## Mo(CH2CHCH2)Cp(CO)2 adsorbed on Mo(110) precovered with 4.6 O per nm², 1.75 nm² cell
RPBE//rev-vdW-DF2 results
remark: the same calculation in rev-vdW-DF2 missed its lab check on clean surfaces; it may split as it lands
change in adsorption energy from the clean surface (positive if weaker): 0.75 eV